Simulation summary

Calculations on B2 RuV (space group Pm-3m) (optimized from the CsCl prototype) with WC yield an average DOS within approximately ±0.2 eV of the Fermi level of 1.673 states/eV per atom and an avg. Fermi velocity vF of 2.996 10⁵ m/s. Calculations on Li2Ba2SbBi (space group P-6m2) with PET-OMat-S (machine-learned potential) yield a formation energy of -0.88 eV atom⁻¹. Calculations on W3Mo5 (space group Imm2) (on the lattice of Nb3Mo5) with HISS yield a theoretical bandgap energy of 0.00 eV. With SOGGA, we obtain for BiCu2Ba2As (space group Pmmn) a theoretical bandgap energy of 0.00 eV.